Relaxed structures from a DFT study of SiH3(NMe2) adsorbed on hydroxylated MgO(111), with 13.1 bridging OH per nm²

They can include metastable forms and reference structures, such as a clean host or a free molecule. Learned potentials proposed many of the starting structures, and made any amorphous part.

A slab (C2H33Mg36NO48Si), relaxed in r2SCAN+rVV10 with the first 36 atoms held:
121
Lattice="10.2758 0 0 -5.1379 8.8991 0 0 0 30" pbc="T T F"
H 0.854 1.482 5
H 5.992 1.482 5
H 3.423 2.966 5
H 8.561 2.966 5
H 0.854 4.449 5
H 5.992 4.449 5
H -1.714 5.932 5
H 3.423 5.932 5
H 0.854 7.415 5
H 5.992 7.415 5
H -1.714 8.898 5
H 3.424 8.898 5
O 0.855 1.48 5.954
O 5.993 1.48 5.954
O 3.424 2.963 5.954
O 8.562 2.963 5.954
O 0.855 4.446 5.954
O 5.993 4.446 5.954
O -1.714 5.929 5.954
O 3.424 5.929 5.954
O 0.855 7.412 5.954
O 5.993 7.412 5.954
O -1.714 8.896 5.954
O 3.424 8.896 5.954
Mg 2.567 1.48 7.016
Mg 7.705 1.48 7.016
Mg -0.002 2.963 7.016
Mg 5.136 2.963 7.016
Mg 2.567 4.446 7.016
Mg 7.705 4.446 7.016
Mg -0.002 5.93 7.016
Mg 5.136 5.93 7.016
Mg -2.57 7.413 7.016
Mg 2.567 7.413 7.016
Mg -0.002 8.896 7.016
Mg 5.136 8.896 7.016
O 4.28 1.479 8.235
O 9.417 1.48 8.236
O 1.71 2.963 8.234
O 6.85 2.962 8.235
O -0.858 4.447 8.234
O 4.279 4.448 8.232
O 1.711 5.931 8.235
O 6.849 5.93 8.234
O -0.858 7.413 8.236
O 4.279 7.413 8.235
O -3.427 8.896 8.234
O 1.711 8.896 8.236
Mg 0.854 1.48 9.446
Mg 5.993 1.478 9.448
Mg 3.423 2.964 9.444
Mg 8.562 2.963 9.447
Mg 0.854 4.447 9.446
Mg 5.991 4.447 9.443
Mg -1.714 5.929 9.446
Mg 3.423 5.93 9.446
Mg 5.992 7.413 9.446
Mg -1.714 8.895 9.447
Mg 0.856 7.415 9.452
Mg 3.421 8.896 9.452
O 5.132 2.97 10.648
O 2.567 1.48 10.656
O 7.704 1.477 10.666
O -0.001 2.963 10.659
O 2.566 4.447 10.658
O 7.706 4.446 10.656
O -0.002 5.929 10.661
O 5.136 5.93 10.657
O -2.571 7.412 10.658
O 2.567 7.413 10.665
O 0.001 8.895 10.666
O 5.137 8.896 10.66
Mg 6.843 0.007 11.911
Mg 4.28 1.48 11.868
Mg 9.419 1.48 11.88
Mg 1.712 2.963 11.874
Mg 6.848 2.963 11.866
Mg -0.857 4.447 11.879
Mg 4.28 4.446 11.874
Mg 1.712 5.929 11.875
Mg 6.848 5.928 11.873
Mg -0.859 7.411 11.881
Mg 4.279 7.411 11.874
Mg -3.429 8.895 11.877
O 0.856 1.481 12.942
O 5.983 1.496 12.944
O 3.426 2.961 12.938
O 8.562 2.966 12.934
O 0.857 4.447 12.941
O 5.992 4.442 12.937
O -1.718 5.928 12.942
O 3.424 5.929 12.943
O 0.852 7.407 12.948
O 5.99 7.41 12.941
O -1.719 8.896 12.933
O 3.429 8.894 12.947
H 5.831 1.77 13.849
H 3.431 0 13.886
H 0.859 1.483 13.895
H 8.548 2.946 13.887
H 3.402 2.971 13.891
H 0.863 4.428 13.895
H 6.014 4.474 13.89
H -1.716 5.926 13.895
H 3.447 5.888 13.896
H 0.893 7.338 13.898
H 6.006 7.394 13.894
H 3.481 8.823 13.896
H 5.295 0.124 15.234
H 7.483 1.314 15.243
H 3.897 0.915 15.975
N 5.663 2.047 15.979
H 7.578 2.904 16.013
H 3.498 3.484 15.995
H 5.653 4.645 16.017
C 4.977 0.767 16.062
C 7.109 1.919 16.077
Si 4.886 3.478 16.524
H 5.176 0.248 17.01
H 7.423 1.451 17.022
H 4.792 3.624 18.009

A slab (C2H33Mg36NO48Si), relaxed in r2SCAN+rVV10 with the first 36 atoms held:
121
Lattice="10.2758 0 0 -5.1379 8.8991 0 0 0 30" pbc="T T F"
H 0.854 1.482 5
H 5.992 1.482 5
H 3.423 2.966 5
H 8.561 2.966 5
H 0.854 4.449 5
H 5.992 4.449 5
H -1.714 5.932 5
H 3.423 5.932 5
H 0.854 7.415 5
H 5.992 7.415 5
H -1.714 8.898 5
H 3.424 8.898 5
O 0.855 1.48 5.954
O 5.993 1.48 5.954
O 3.424 2.963 5.954
O 8.562 2.963 5.954
O 0.855 4.446 5.954
O 5.993 4.446 5.954
O -1.714 5.929 5.954
O 3.424 5.929 5.954
O 0.855 7.412 5.954
O 5.993 7.412 5.954
O -1.714 8.896 5.954
O 3.424 8.896 5.954
Mg 2.567 1.48 7.016
Mg 7.705 1.48 7.016
Mg -0.002 2.963 7.016
Mg 5.136 2.963 7.016
Mg 2.567 4.446 7.016
Mg 7.705 4.446 7.016
Mg -0.002 5.93 7.016
Mg 5.136 5.93 7.016
Mg -2.57 7.413 7.016
Mg 2.567 7.413 7.016
Mg -0.002 8.896 7.016
Mg 5.136 8.896 7.016
O 4.28 1.479 8.235
O 9.418 1.48 8.234
O 1.711 2.963 8.234
O 6.848 2.962 8.232
O -0.857 4.447 8.235
O 4.28 4.446 8.234
O 1.71 5.93 8.236
O 6.849 5.931 8.235
O -0.858 7.413 8.236
O 4.279 7.413 8.234
O -3.426 8.896 8.236
O 1.71 8.896 8.235
Mg 0.855 1.48 9.446
Mg 5.992 1.479 9.446
Mg 3.423 2.963 9.446
Mg 8.56 2.962 9.444
Mg 0.855 4.447 9.447
Mg 5.992 4.445 9.443
Mg -1.714 5.931 9.448
Mg 3.423 5.93 9.446
Mg 5.993 7.414 9.447
Mg 3.423 8.896 9.446
Mg 0.852 7.413 9.452
Mg -1.713 8.894 9.452
O 7.701 4.44 10.648
O 2.567 1.481 10.66
O 7.705 1.479 10.658
O -0.001 2.963 10.656
O 5.136 2.962 10.657
O 2.568 4.447 10.659
O -0.002 5.933 10.666
O 5.136 5.93 10.656
O -2.567 7.414 10.666
O 2.568 7.413 10.661
O -0.002 8.896 10.665
O 5.136 8.897 10.659
Mg 4.282 1.48 11.874
Mg 9.417 1.481 11.874
Mg 1.712 2.963 11.877
Mg 6.849 2.964 11.874
Mg -0.859 4.447 11.867
Mg 4.281 4.447 11.873
Mg 1.712 5.93 11.881
Mg 6.85 5.929 11.866
Mg -0.864 7.403 11.911
Mg 4.279 7.414 11.878
Mg -3.427 8.897 11.88
Mg 1.71 8.897 11.875
O 3.422 0.003 12.947
O 8.56 -0.001 12.941
O 0.852 1.481 12.942
O 5.993 1.48 12.943
O -1.714 2.967 12.938
O 3.427 2.963 12.941
O 0.856 4.443 12.933
O 5.996 4.449 12.937
O -1.724 5.913 12.944
O 3.426 5.927 12.942
O 0.86 7.414 12.948
O 5.99 7.412 12.934
H -1.884 5.641 13.848
H 8.574 0.014 13.895
H 3.459 0.086 13.896
H 0.85 1.483 13.895
H 6.018 1.523 13.896
H 8.568 2.94 13.891
H 3.434 2.985 13.894
H 0.848 4.451 13.886
H 5.959 4.45 13.89
H 3.428 5.931 13.896
H -4.263 7.41 13.886
H 0.901 7.486 13.898
H -0.193 6.007 15.229
H -2.322 7.299 15.234
H 8.083 2.767 16.002
H 5.995 4.045 16.012
H -0.174 4.404 15.977
N -2.041 5.361 15.978
H -3.744 6.584 16.007
C -0.589 5.411 16.059
C -2.657 6.675 16.07
Si 7.388 3.971 16.524
H -0.24 5.85 17.006
H -2.41 7.184 17.013
H 7.302 3.821 18.01

A slab (C2H33Mg36NO48Si), relaxed in r2SCAN+rVV10 with the first 36 atoms held:
121
Lattice="10.2758 0 0 -5.1379 8.8991 0 0 0 30" pbc="T T F"
H 0.854 1.482 5
H 5.992 1.482 5
H 3.423 2.966 5
H 8.561 2.966 5
H 0.854 4.449 5
H 5.992 4.449 5
H -1.714 5.932 5
H 3.423 5.932 5
H 0.854 7.415 5
H 5.992 7.415 5
H -1.714 8.898 5
H 3.424 8.898 5
O 0.855 1.48 5.954
O 5.993 1.48 5.954
O 3.424 2.963 5.954
O 8.562 2.963 5.954
O 0.855 4.446 5.954
O 5.993 4.446 5.954
O -1.714 5.929 5.954
O 3.424 5.929 5.954
O 0.855 7.412 5.954
O 5.993 7.412 5.954
O -1.714 8.896 5.954
O 3.424 8.896 5.954
Mg 2.567 1.48 7.016
Mg 7.705 1.48 7.016
Mg -0.002 2.963 7.016
Mg 5.136 2.963 7.016
Mg 2.567 4.446 7.016
Mg 7.705 4.446 7.016
Mg -0.002 5.93 7.016
Mg 5.136 5.93 7.016
Mg -2.57 7.413 7.016
Mg 2.567 7.413 7.016
Mg -0.002 8.896 7.016
Mg 5.136 8.896 7.016
O 4.28 1.48 8.235
O 9.417 1.479 8.236
O 1.711 2.963 8.233
O 6.849 2.962 8.236
O -0.858 4.446 8.233
O 4.28 4.446 8.235
O 1.711 5.929 8.233
O 6.848 5.93 8.233
O -0.858 7.413 8.233
O 4.279 7.413 8.235
O -3.428 8.896 8.235
O 1.711 8.897 8.237
Mg 0.853 1.48 9.449
Mg 3.424 2.962 9.447
Mg 8.561 2.962 9.449
Mg 0.856 4.445 9.443
Mg 5.993 4.445 9.448
Mg -1.716 5.93 9.443
Mg 3.423 5.929 9.446
Mg 0.854 7.412 9.445
Mg 5.991 7.413 9.447
Mg -1.715 8.896 9.446
Mg 5.993 1.482 9.45
Mg 3.424 8.897 9.45
O 2.568 1.479 10.659
O 7.707 1.483 10.671
O 0.002 2.962 10.654
O 5.137 2.962 10.664
O 2.568 4.446 10.658
O 7.702 4.449 10.654
O -0.002 5.929 10.654
O 5.135 5.93 10.659
O -2.572 7.413 10.658
O 2.565 7.411 10.658
O -0.002 8.893 10.658
O 5.134 8.896 10.664
Mg 4.278 1.479 11.877
Mg 9.416 1.486 11.897
Mg 1.711 2.963 11.875
Mg 6.854 2.965 11.897
Mg -0.859 4.445 11.858
Mg 4.279 4.446 11.876
Mg 1.709 5.927 11.874
Mg 6.849 5.93 11.875
Mg -0.859 7.41 11.874
Mg 4.28 7.411 11.877
Mg -3.427 8.895 11.876
Mg 1.709 8.894 11.874
O 0.861 1.479 12.94
O 5.988 1.475 12.943
O -1.71 2.97 12.945
O 3.422 2.964 12.941
O 0.849 4.445 12.936
O 5.988 4.452 12.94
O -1.713 5.924 12.936
O 3.42 5.929 12.941
O 0.854 7.412 12.943
O 5.994 7.412 12.941
O -1.713 8.893 12.941
O 3.421 8.89 12.943
H 5.952 1.383 13.891
H 0.856 1.471 13.892
H 3.422 2.959 13.895
H -1.575 3.205 13.864
H 0.866 4.444 13.89
H 5.983 4.444 13.892
H -1.722 5.938 13.89
H 3.412 5.908 13.894
H 0.825 7.361 13.895
H 5.99 7.41 13.895
H 3.361 8.812 13.891
H -1.728 8.876 13.894
H 9.169 1.53 15.262
H 7.011 2.78 15.261
H 0.303 2.28 16.021
N -1.428 3.464 16.003
H 6.961 4.378 16.017
H 0.781 4.832 16.018
H -1.337 6.06 16.016
C -0.78 2.165 16.094
C 7.399 3.38 16.092
Si -0.61 4.875 16.538
H 9.268 1.651 17.039
H 7.065 2.929 17.038
H -0.52 5.033 18.023
